At the PBEsol (partly with r²SCAN force constants) + T-matrix level, a Sb atom occupying a P lattice site (Sb_P) in zincblende boron phosphide [F-43m] (neutral) (remark: not checked against measurements) shows a ν_res for phonon scattering of 4.2 THz.

At the ωB97X-D3(BJ) level, gaseous MoCl4(NEt2)⁻ (triplet, anion of: tetrachloro(diethylamido)molybdenum) shows a max. bond angle Cl-Mo-N of 109 °.